amorphous SiO2 with one OH group to six Si (modelled as Si36O75H6), reaction Si-O + HBr → Si-Br + H-O of one molecule with one Si-O bond, at one 1.63 Å bond picked for a low transition state, with the attacked Si bonded to 4 O, and the leaving O to 2 Si at an angle of 136° to the bond / r2SCAN+rVV10 (remark: barely checked against measurements; the glass is a bond-switching model; probably about 0.2 eV too low, to judge by coupled cluster on molecules) / reaction barrier measured from the free molecule and the empty glass 0.67 eV / barrier to reaction from the molecule's energetically most favourable state beside the bond 0.92 eV